Ge4La2Pd3Ru (P-4m2, No. 115), neutral La-site vacancy (V_La), 30-atom simulation cell, with respect to the elemental phases by optB88-vdW (remark: doubtful: it includes the strain energy of another functional's geometry) → E_form 3.89 eV
AgCu2BiF8 (I-4), neutral Ag-on-Cu antisite (site 2 of 2), 24-atom cell, from the pure elements by MS1 (remark: doubtful: it includes the strain energy of another functional's geometry) → E_form 2.42 eV